rhombohedral Al4Cu2Co (R-3m) | DFT (r2SCAN) | lattice constant a: 2.750 Å | lattice constant c: 42.77 Å